DFT results

Within r²SCANh, Li<sub>2</sub>AgAuS<sub>2</sub> (C2/m, no. 12) is found to have a static dielectric constant of 18.
RaAu<sub>2</sub>SnS<sub>4</sub> (I222, no. 23) was studied in DFT (r2SCAN), where its volume equals 28 Å³/atom.